DFT results

amorphous In-Ga oxide (In:Ga = 1:5), Ga atom (bonded to 6 O; 2.38 Å from the defect) at interstitial H (charge -1; as a hydroxyl; nearest metals Ga at 2.3 Å, Ga at 2.4 Å, In at 2.6 Å, Ga at 2.8 Å and Ga at 3.0 Å) by r2SCAN (remark: such values missed their lab check; a learned potential made the glass; metals trap two of the electrons, and in HSE06 such forms are almost never as stable as charge +1) → ⁷¹Ga C_Q 10.4 MHz, EFG asymmetry parameter η 0.89